Computed values

With M11, we obtain for ordered Ga0.25Al0.75As0.5P0.25Sb0.25 (Pm) ((001) plane strained biaxially by +0.5%) a calculated smallest direct gap of 4.979 eV.
With DFT-PBEsol, we obtain for SnAlAgTe4 (I-4) a hole mass (harmonic mean over directions) of 0.175 m_e.